Simulation summary

Q: What does HISS give for Mn3Ir(111) (Pm-3m, no. 221) (8.2 Å thick) (remark: doubtful: the run may have ended in a false, metastable or unconverged electronic or spin state)?
A: The work function Φ is 5.14 eV.

Q: What does HSE06 hybrid DFT give for Sb substituting for Se (2-fold site) in Ag2TeSe4 (Pbam) (1 in 16) (remark: doubtful: the cells may differ in a second way, such as a distortion that only some of them made, so their differences needn't come from the stated change)?
A: The electronic DOS in a window of about ±0.4 eV centered on the Fermi energy is 0.284 states/eV per atom.

Task: estimate the r2SCAN+rVV10 result for Au_Ni in CoNi2Ga6 (P-3m1, no. 164) (site fraction 1/8).
Answer: electronic DOS in a window of about ±0.4 eV centered on the Fermi energy 0.490 states/eV per atom

Q: What does N12 give for Mg substituting for In in Pd2InSb (P-6m2) (1 in 8) (remark: doubtful)?
A: The substitution energy E_sub is 0.08 eV.

Task: estimate the HSE06 hybrid DFT result for MnN(110) (I4/m, no. 87) (5.3 Å thick).
Answer: calculated electronic band gap 0.00 eV

Q: What does PBEsol+SOC give for Au_Co (site 1 of 5) in Fe3Co5 (P3m1, no. 156) (20% Au doping)?
A: The electronic DOS in a window of about ±0.4 eV centered on the Fermi energy is 1.222 states/eV per atom, the highest spin moment of any atom is 2.694 Bohr magnetons and the maximum absolute site-resolved orbital moment m_orb is 0.108 Bohr magnetons.

Task: estimate the HSE06 hybrid DFT result for CaPtH4(100) (Immm, no. 71) (9.6 Å thick).
Answer: electron affinity (EA) 3.34 eV

Q: What does DFT (PBEsol) give for CaNi2Ga(11-20) (P6_3/mmc, no. 194) (10.2 Å thick)?
A: The γ_surf is 1.46 J m-2.

Task: estimate the r2SCAN meta-GGA result for Ag substituting for Sn (3-fold site) in Sn2Ge4SeTe5 (P3m1) (1 in 6) (remark: doubtful: it includes the strain energy of another functional's geometry).
Answer: substitution energy E_sub 0.66 eV

Task: estimate the DFT (PBEsol) result for La3NiSi3(010) (Imm2, no. 44) (10.8 Å thick).
Answer: γ_surf 1.42 J m-2

Q: What does DFT-LDA give for CaScSe2(11-20) (R-3m, no. 166) (7.9 Å thick) (remark: doubtful: it includes the strain energy of another functional's geometry)?
A: The γ_surf is 1.04 J m-2.

Task: estimate the DFT (PBEsol) result for neutral Cu_Pt (6-fold site) in Ca3Pt7Cu2 (C2/m, no. 12) (supercell size: 36 atoms).
Answer: electronic DOS in a window of about ±0.4 eV centered on the Fermi energy 0.535 states/eV per atom